Calculated properties

compound	space group	system	method	remark	quadrupole coupling eQVzz/h of ⁶¹Ni [MHz]
diamond cubic Si	Fd-3m	B on Si's site next to interstitial Ni, charge 0, spin 1/2, about Cs symmetry, nucleus: Ni with 1 B at 2.10 Å and 7 Si at 2.44 to 2.77 Å, part of the defect and with the most spin	DD-PBE0 on HSE06 geometries	not checked against measurements; another electronic state than HSE06's	7.11